Calculated properties

| formula | case | functional | remark | jump distance [Å] | largest shift in position of a glass atom from before to after the hop [Å] | E_TS − E(shallower site) for that single hop at coarser settings [eV] | single-hop migration barrier from the deeper site (coarser settings) [eV] |
|---|---|---|---|---|---|---|---|
| glassy SiO2 of low density | one H2O molecule, at the bottleneck of one simulation cell, centered 3.04 Å from the nearest atom of the unperturbed glass, shortest guest–host contact H···O 2.51 Å | r2SCAN+rVV10 | the glass is a bond-switching model; one of the path's saddles is unconfirmed, so the barrier may be too low; a lower path may be missing | 3.6 | 0.3 | 0.05 | 0.28 |